Computed values

According to DD-RSH-CAM, an argon interstitial defect (Ar_{i}) in ordered Ga0.125Al0.875N (Cm) (ordered alloy) (remark: the carriers may be the host's own; a lower state may be missing; a charge may not be stable; this method missed its lab check) has a (2+/+) charge transition level above the VBM of 1.70 eV, a (2+/+) charge transition level below the CBM of 4.29 eV, a (+/0) charge transition level above the VBM of 1.84 eV and a (+/0) charge transition level below the CBM of 4.15 eV. According to r2SCAN meta-GGA, Mg on Sc's site in cubic Sc2O3 (Ia-3) (on the Sc site with 6 O neighbours at a mean 2.12 Å, net spin 1 μB at charge 0 and 0 μB at charge -1, in a metastable form at charge -1) (remark: the same atoms are lower as another defect; this method missed its lab check) has a (0/-) charge transition level above the VBM of 0.19 eV and a (0/-) charge transition level below the CBM of 4.24 eV. At the r2SCAN meta-GGA level, O_i defect in amorphous In-Ga oxide, cation ratio In:Ga = 1:1 (site hosting a peroxo group at defect charge 0, one O having Ga and In neighbors at 1.94 and 2.27 Å respectively, its partner two Ga at 1.89 and 2.07 Å) (remark: a learned potential made the glass; not checked against measurements, and a related check on crystals missed; one site in one model) shows a (0/2-) charge transition level above the VBM of 1.11 eV. At the r2SCAN meta-GGA level, Ge on Al's site next to Li on Al's site in wurtzite AlN (P63mc) (in its lowest form at each charge) (remark: not checked against measurements) shows a (0/-) charge transition level above the VBM of 0.90 eV, a dε(0/-1)/dP, referenced to the VBM of -1 meV/GPa and a d[E_C − ε(0/-1)]/dP of 43 meV/GPa. At the HISS level, a nitrogen atom occupying a sulfur lattice site (N_{S}) in zincblende zinc monosulfide (M_tot = 1 μ_B at q = +2, M_tot = 0 μ_B at q = +1) (remark: it has rearranged away from the named sites; this method missed its lab check) shows a (2+/+) charge transition level above the VBM of 0.42 eV and a (2+/+) charge transition level below the CBM of 3.50 eV. At the r²SCAN with HSE06 band edges level, an iridium atom occupying a boron lattice site (Ir_{B}) in Al7BN8 (Cm) (ordered alloy) (remark: spin-orbit coupling matters here, and is left out; less sure for a partly filled d or f shell; a charge may not be stable; an unsure finite-size correction; the carriers may be the host's own; the host's gap may be too narrow) shows a (3-/4-) charge transition level above the VBM of 4.94 eV and a (3-/4-) charge transition level below the CBM of 0.14 eV. At the HSE06 hybrid DFT level, a hafnium–hydrogen defect pair (Hf_{Al}–H_{i}) in α-aluminum(III) oxide (most stable geometry for each charge state) (remark: the pair may not be bound; not checked against measurements) shows a (2+/0) charge transition level above the VBM of 4.28 eV, a dε(+2/0)/dP, referenced to the VBM of -12 meV/GPa and a d[E_C − ε(+2/0)]/dP of 63 meV/GPa. At the G0W0@r²SCAN + r²SCAN relaxation energies level, a ruthenium atom occupying a gallium lattice site (Ru_{Ga}) in ordered Ga0.25Al0.75P (P-43m) (ordered alloy) (remark: less sure for a partly filled d or f shell; not converged with the cell's size; not checked against measurements) shows a (+/0) charge transition level above the VBM of 1.23 eV. At the r²SCAN with HSE06 band edges level, a tungsten atom occupying a magnesium lattice site (W_{Mg}) in magnesium aluminium oxide spinel (remark: spin-orbit coupling matters here, and is left out; less sure for a partly filled d or f shell; the host's gap may be too narrow) shows a (2+/+) charge transition level above the VBM of 4.50 eV, a (2+/+) charge transition level below the CBM of 2.68 eV, a (+/0) charge transition level above the VBM of 5.44 eV and a (+/0) charge transition level below the CBM of 1.74 eV. At the HSE06 hybrid DFT level, Cr on Si's site in Si2N2O (Cmc21) (net spin 3 μB at charge -3 and 4 μB at charge -4) (remark: one charge is never the lowest (negative U); the same atoms are lower as another defect; the spin is unsure; an unsure charge correction) shows a (3-/4-) charge transition level above the VBM of 6.17 eV and a (3-/4-) charge transition level below the CBM of 0.43 eV. According to r²SCAN+rVV10 on r²SCAN geometries, an interstitial Ni atom in Si-rich hydrogenated amorphous silicon nitride (a-SiN:H) containing 13 at.% H (ground-state site in each structural model, averaged over models) (remark: not checked against measurements; the glass is a bond-switching model) has a (+/0) charge transition level above the VBM of 0.42 eV. At the r²SCAN+rVV10 level, Sb_Se point defect in suspended monolayer 1T-SnSe2 (remark: such values missed their lab check) shows a (+/-) charge transition level above the VBM of 0.93 eV, a (+/-) charge transition level below the CBM of 0.17 eV and an ε(+1/-1) − E_vac of -5.40 eV.